Simulation summary

According to r2SCAN+rVV10, an unsupported 8-cation-layer (110) slab cleaved from ferroelectric o-Hf0.5Zr0.5O2 (Pca21) (polar axis c, Hf and Zr in alternate planes, with 3 × (O added as a peroxide) on each face per 37 Å² cell) (remark: not checked against measurements) has a mean bond length of peroxide O bound to 3 cations (at the face with the higher vacuum level) of 2.20 Å and a mean Bader charge of peroxide O bound to 3 cations (at the face with the higher vacuum level) of -0.79 e.